Calculated properties

With DFT-PBEsol, we obtain for ZnLuNO (Pmma) a direction-averaged hole mass mh (harmonic mean) of 0.668 m₀, a Hill shear modulus of 45.54 GPa, an isotropic Young's modulus in the Voigt–Reuss–Hill (VRH) scheme of 123.5 GPa, a Poisson's ratio from the Hill-averaged bulk and shear moduli of 0.356 and a longitudinal sound velocity vl (polycrystalline) of 4.889 km/s. Calculations on InGa2AsP2 (I-4m2) with MS-B86bl yield a direction-averaged hole mass mh (harmonic mean) of 0.149 m₀.